DFT results

* SiClI3(ads) → SiI3(ads) + Cl(ads) on CoSi(100) with mixed Co/Si termination: harmonic transition-state theory on rev-vdW-DF2 (remark: this method missed its lab check on barriers; an adsorbate has partly split) log10 k_fwd (s⁻¹) at 200 °C 1.0, log10 k_fwd (s⁻¹) at 300 °C 3.0, log10 k_fwd (s⁻¹) at 400 °C 4.5
* amorphous InGaZnO4 with 6.9 OH per nm², reaction O-H* + O-SiMe2(NMe2)* → (O)2SiMe2* + HNMe2 (later ligand exchange; following O-H* + SiMe2(NMe2)2 → O-SiMe2(NMe2)* + HNMe2; the grafted Si is bonded to one O of the surface), 1.16 nm² cell: HSE06-D3(BJ)//r2SCAN+rVV10 (remark: not checked against measurements; one patch of a glass that a learned potential made) best-site reaction energy, products separated 0.22 eV
* amorphous Si3N4 surface with 4.3 NH2 nm⁻² and 4.3 NH nm⁻², reaction N-H* + HfCl4 → N-HfCl3* + HCl at a full inhibitor layer of 2,2,6,6-tetramethyl-3,5-heptanedione (enol) (bound by Hthd + NH2* → C11H19O2* + NH3; 1.7 per nm²), surface cell area 1.16 nm², p = 10 Pa: transition-state theory on rev-vdW-DF2//r2SCAN+rVV10 (remark: not checked against measurements; a higher saddle may lie on the way; its edge-sharing tetrahedra may be unusually reactive; one patch of a glass that a learned potential made; the slab has a lower form; with estimated vibrations) log10 of the net rate per site in s⁻¹ at 150 °C, ignoring competing reactions -30.4, log10 of the net rate per site in s⁻¹ at 250 °C, ignoring competing reactions -25.0, log10 of the net rate per site in s⁻¹ at 350 °C, ignoring competing reactions -21.2
* amorphous Al2O3 film on amorphous InGaZnO4, Al atom (bonded to 4 O at 1.77 to 1.96 Å and 1 F at 1.78 Å; bonded to the added F; 3.3 Å into the amorphous Al2O3 from the interface) at an O vacancy with added 2 F (charge 0; 5.6 Å into the amorphous Al2O3 from the interface) in a stack: PBEsol ΔSCF on HSE06 geometries (remark: atoms' shifts narrowly missed their lab check; one small model of the interface; the frozen core made Al's shifts 12% off in test molecules) aluminum 2p binding energy minus its average over the interior of the amorphous Al2O3 lacking the defect 0.57 eV, ΔE_init(Al 2p) relative to the mean binding energy inside defect-free a-Al2O3 0.51 eV, ΔBE(Al 2p), final-state component, w.r.t. avg. BE inside defect-free a-Al2O3 0.06 eV
* amorphous In-Ga-Zn-O (In:Ga:Zn = 1:2:1), Ga atom (bonded to 4 O; 3.89 Å from the defect) at an O vacancy holding one H (charge -1; as H on metal; the missing O was bonded to 3 Ga; nearest metals Ga at 1.4 Å, Zn at 2.0 Å, Ga at 2.3 Å, Zn at 3.0 Å and Ga at 3.2 Å): HSE06 on r2SCAN geometries (remark: such values missed their lab check; a learned potential made the glass; metals trap two of the electrons, and in HSE06 such forms are almost never as stable as charge +1; the sign means little, as η is near 1) ⁷¹Ga quadrupolar coupling constant C_Q 15.8 MHz
* one H2 molecule on free-standing graphene with a divacancy whose 4 rim atoms are replaced by N: RPBE-D3(0) on r2SCAN+rVV10 geometries (remark: r2SCAN+rVV10 missed its lab check on the few such cases measured; one such state, which may not be the lowest) energy relative to the free gas (dissociated and chemisorbed) -2.87 eV
* splitting of surface-bound AlBr into adsorbed aluminum and bromine atoms on Mo(111): rev-vdW-DF2 TS Al···Br distance (bond cleavage) 3.22 Å, imaginary frequency of the transition state (magnitude, rigid slab) 25 1/cm, q_Bader(ads) at the TS -0.02 e, ZPE correction to Ea,fwd 0.00 eV
* an adatom of B on free-standing monolayer 2H-MoS2: r2SCAN+rVV10 (remark: such values missed their lab check) trap level Et − Ev (2+/+) -0.47 eV, trap depth Ec − Et (2+/+) 2.24 eV, (+2/+1) charge transition level relative to the vacuum level -6.63 eV
* a free-standing (110) film of 8 cation layers cut from monoclinic (P21/c) ZrO2, with 3 × (O replaced by 2 F) on each face per 39 Å² cell: LDA on r2SCAN+rVV10 geometries (remark: not checked against measurements) surface energy σ (mean of both faces, relative to the crystal and free HF and H2O at 0 K) -0.86 J/m2, ΔE vs. bulk m-phase (P21/c) and free HF and H2O at 0 K -257.7 meV per cation, oxygen-to-fluorine substitution energy of the bare film per O replaced by 2 F (reactant HF, byproduct H2O, negative if favorable) -1.941 eV, magnitude of the vacuum-level step across the film 0.00 eV
* clean Ru(0001) surface, Ru atom (in C12H13Ru; bonded to 8 C, and to 3 Ru of the surface) of reacted (benzene)(1,3-cyclohexadiene)ruthenium (split into C12H13Ru (on Ru) and H (on Ru)), coverage = 0.99/nm2: PBEsol ΔSCF on r2SCAN+rVV10 geometries (remark: not checked against measurements; other products may be lower; less sure for a transition metal in a compound) core-level Ru 3d5/2 binding-energy shift (relative to Ru bonded to 10 C in gaseous Ru(C6H6)(chd), after adding the adsorbate-free surface's work function) -0.11 eV
* gas-phase ion-pair formation e⁻ + Ru(EtCp)Me(CO) → Ru(EtCp)(CO)⁺ + CH3⁻ + e⁻: PBE0-D3(BJ)//ωB97X-D3(BJ) (remark: not checked against measurements) thermochemical threshold Eth(0 K) 8.83 eV
* L12 Pt3Ag: r²SCAN (remark: not checked against measurements) contribution of open sheets to the total Fermi surface area 62 %, closed electron pocket share of the Fermi surface area 22 %, Sh,closed/SFS (area ratio, closed hole pockets to total Fermi surface) 16 %
* gas-phase reaction BiH2(OiPr) → BiH + iPrOH: transition-state theory on CCSD(T)//PBE0-D3(BJ) (remark: not checked against measurements; the products need a change of spin) lg(k∞/s⁻¹) at T = 200 °C -2.8, lg(k∞/s⁻¹) at T = 300 °C 0.0, lg(k∞/s⁻¹) at T = 400 °C 2.0
* GaN(0001), with three Cl for every four top Ga atoms, etch step *GaCl2 + *N + HF(g) + HF(g) → *GaCl2-F + *N-H + HF(g) (HF splitting its H-F bond over GaCl2 and N, with a second HF as the proton's relay), 1.05 nm² cell: HSE06-D3(BJ)//r2SCAN+rVV10 (remark: not checked against measurements; the polar slab has an unscreened field) total co-adsorption energy of the two molecules in the initial state, negative for binding -0.89 eV
* reaction H2O2 + Si2H6 → H2O + SiH2(OH)(SiH3) in aqueous solution, 1 mol dm⁻³ in pure water, undissociated forms, no explicit solvent: r2SCAN-D4/SMD//B3LYP-D4 (remark: checked against only a few measurements) reaction free energy at 25 °C -401.0 kJ mol⁻¹
* Al2O3 on Al0.25Ga0.75N(0001), model's 9 O atoms bonded to four Al in the amorphous Al2O3 in a stack: PBEsol on HSE06 geometries (remark: atoms' shifts narrowly missed their lab check; one small model of the interface; the glass has partly ordered) site-averaged O 1s XPS binding energy shift from the mean peak position inside the amorphous Al2O3 (initial-state approximation) 0.19 eV, minimum initial-state O 1s core-level shift relative to the mean line inside the amorphous Al2O3 -0.14 eV, highest initial-state O 1s binding energy shift with respect to the average inside the a-Al2O3 0.64 eV
* gas-phase reaction Hf(MeCp)2Me(OMe) + H2O → Hf(MeCp)2Me(OH) + MeOH: transition-state theory on PBE0-D3(BJ) (remark: not checked against measurements; the barrier from the reactants' complex may be much higher) base-10 logarithm of the per-molecule reaction rate in s⁻¹ at 200 °C and p(co-reactant) = 100 Pa -1.3, base-10 logarithm of the per-molecule reaction rate in s⁻¹ at 300 °C and p(co-reactant) = 100 Pa -0.8, base-10 logarithm of the per-molecule reaction rate in s⁻¹ at 400 °C and p(co-reactant) = 100 Pa -0.5
* one Mg adatom on free-standing monolayer h-BN with a four-atom hole (one N and its three neighbours) whose 6 rim atoms each carry one H, at the relaxed adatom position: r2SCAN+rVV10 (remark: this method missed its lab check) out-of-plane distance from the center plane of the sheet 3.44 Å
* gaseous HfCp2Me2⁻, doublet, anion of: bis(cyclopentadienyl)dimethylhafnium: ωB97X-D3(BJ) (remark: more diffuse functions might bind the anion more; the ion is at best metastable) q_Hirshfeld(Hf) 0.43 e, Hirshfeld charge per Cp ligand -0.36 e, Hirshfeld charge per methyl ligand -0.36 e, Hirshfeld spin population ρ_spin(Hf) 0.48, Hirshfeld spin population on each cyclopentadienyl ligand 0.22, Hirshfeld spin population on each methyl ligand 0.04
* clean Cu(111) surface, reaction MoCl5 → MoCl4* + Cl* at a full inhibitor layer of acetic acid (bound by AcOH → C2H3O2* + ½ H2; 6.7 per nm²), less one molecule per cell,, surface cell area 1.48 nm², p = 10 Pa: transition-state theory on rev-vdW-DF2//r2SCAN+rVV10 (remark: not checked against measurements; from a constrained structure, not a true saddle; the inhibitors move aside, over an unknown barrier; the top may be a constrained point on the way into the layer; with estimated vibrations) log10 kr (reverse reaction, kr in s⁻¹) at 400 °C 6.8
* Co at the coincidence interface of Mo(110) with Ta-terminated WC-type TaN(0001), most stable site, one solute atom per 1.05 nm², matched at 15:14 surface cells, rotated by 0.4°, TaN strained by 1.4% and -0.7%: r²SCAN (remark: an idealized interface, with no sites tried inside the TaN) shortest Co-Mo distance from the solute 2.66 Å, shortest Co-Ta distance from the solute 2.72 Å, Bader charge of solute Co -0.40 e, Hirshfeld-partitioned magnetic moment of solute Co 1.80 μB, Voronoi polyhedral volume of the Co solute atom 15.8 Å³
* BH2(ads) on Rh(111) with an initial acetylacetonate coverage of 1.3 per nm², 1.57 nm² cell, acac: acetylacetonate: rev-vdW-DF2 (remark: this method missed its lab check on clean surfaces; a bond is so stretched that an adsorbate may be little more than its pieces) E_f (vs. BH3(g), H2(g)) -2.30 eV
* one H2 molecule on free-standing monolayer h-BN with a ten-atom hole (two fused rings) whose 8 rim atoms each carry one H, the relaxed defect's two sides differ, and one is called the upper, at the transition state for passing through: r2SCAN+rVV10 height of its centre of mass above the sheet's mid-plane 0.02 Å, in-plane distance from the molecule's centre of mass to the defect centre 0.29 Å, acute angle between the molecule's axis and the sheet's normal 29 degrees, net Bader charge on the molecule 0.00 e, shortest distance from the molecule's H to the sheet's H 2.15 Å, H-H bond length in the molecule 0.743 Å
* hydroxylated α-cristobalite SiO2(101) (single silanols, 4.9 OH/nm²), N atom (in C10H29N4Ta; bonded to H, 2 C and Ta; donating an H bond to O; one of 2 alike) of reacted Ta(NtBu)(NMe2)3 (turned into C10H29N4Ta (with H2 from the slab, on O)), coverage = 0.61/nm2: r2SCAN ΔSCF on r2SCAN+rVV10 geometries (remark: not checked against measurements; other products may be lower) core-level N 1s binding-energy shift (relative to N bonded to 2 C and Ta in gaseous Ta(NtBu)(NMe2)3) 2.32 eV, initial-state part of the N 1s shift (relative to N bonded to 2 C and Ta in gaseous Ta(NtBu)(NMe2)3) 2.46 eV, final-state (screening) part of the N 1s shift (relative to N bonded to 2 C and Ta in gaseous Ta(NtBu)(NMe2)3) -0.14 eV
* free-standing (001) slab of polar orthorhombic (Pca21) Hf0.5Zr0.5O2 with 6 cation layers, P ∥ c, alternating Hf/Zr planes, 4 H2O(ads) per face and 1 H⁺ moved (P+ face → P− face) per 26 Å²: HSE06 on r2SCAN+rVV10 geometries (remark: not checked against measurements; some molecules are loosely bound and turn easily; sensitive to the arrangement of H) E_vac at the face with positive polarisation charge referenced to E_vac at the face with negative polarisation charge -0.05 eV
* ordinary Si-Si bond close to the interface of SiO2 with Si0.75Ge0.25(001) coherently strained to Si, 1.6 Å into the Si0.75Ge0.25 from interface 1, total charge 0, reaction: Si-Si + NH3 → Si-NH2 + H-Si: RPBE (remark: one path at one site in one model; not checked against measurements) reverse activation energy 1.52 eV
* adatom of O on free-standing monolayer WSe2 (2H) under 2% biaxial compression: HSE (remark: the same atoms are lower as another defect; such sites, shapes and spins missed their lab check) N_↑ − N_↓ (q = 0) 0.0 μB, separation between the O atom and its closest neighbour, Se, for q = 0 1.64 Å, h_O above the outer atomic plane (q = 0) 1.50 Å, Bader net charge on oxygen in charge state 0 -0.99 e, N_↑ − N_↓ (q = -1) 1 μB, separation between the O atom and its closest neighbour, Se, for q = -1 1.66 Å
* TS2 of aqueous Si-N scission by OH⁻ (silicon nitride modeled as the cluster Si(NH2)3-NHSi(OH)3), 3 further explicit waters, etchant at 1 mol/L, associative path; at this point: 2 H transfers: B3LYP-D4/C-PCM length of the Si–N bond to the leaving group 1.765 Å, abs(ν_imag) 924 1/cm
* 4H-silicon carbide, Co substituting for Si, 4H polytype, charge -2, spin 3/2, on the hexagonal site of Si, about C3v symmetry, nucleus: Si with 4 C at 1.82 to 1.91 Å, 3.07 Å from the atom with the most spin, mean of 3 alike: DD-PBE0 on HSE06 geometries (remark: the isotropic part lacks core polarization) ²⁹Si isotropic hyperfine coupling constant -4.16 MHz, ²⁹Si anisotropic HFCC A_aniso (A∥ = A_iso + 2A_aniso) -0.51 MHz
* gas-phase reaction ZnCl(NMe2) → ZnHCl + MeN=CH2: r2SCAN-D4//PBE0-D3(BJ) (remark: not checked against measurements) ΔH(298 K) of reaction 90.0 kJ mol⁻¹
* aqueous conversion of [Ti(OH)(H2O)5]³⁺ (octahedral, singlet) to [Ti(OH)(H2O)6]³⁺ (pentagonal bipyramidal, singlet), reaction balanced with liquid water: PBE0-D3(BJ)/SMD//B3LYP-D4 with no outer waters (remark: not checked against measurements) standard Gibbs free energy change at 25 °C 16.9 kJ mol⁻¹
* the gas-phase insertion SiH2(CH3)2 + SiH2 → CH3SiH(CH3)SiH3: PBE0-D3(BJ)//ωB97X-D3(BJ) (remark: the same calculation in ωB97M-V missed its lab check on activation energies; a lower saddle may exist) relative enthalpy ΔH of the singlet TS in step 2 of 2 at 298 K (separated reactants as zero) -87.8 kJ mol⁻¹